{"compound": "AlRu", "space_group": "Pm-3m", "system": "surface step running in the [011] direction on the (100) facet with aluminum termination, unreconstructed, one layer high, from the vicinal (2 -1 1) surface with terraces 4.2 Å wide, second lowest-energy edge termination in PBEsol at midway chemical potentials, whose least coordinated atom is Al with 4 neighbours, with 1 more Al atom per period than the crystal and its terraces would have", "method": "GGA-PBEsol", "reduction in step energy per period due to relaxation [meV]": -70, "excess broken bonds over the flat terrace per repeat unit of the step edge (bond length ≤ 3.09 Å)": 12, "step-edge repeat length [Å]": 4.21, "step height h [Å]": 2.98}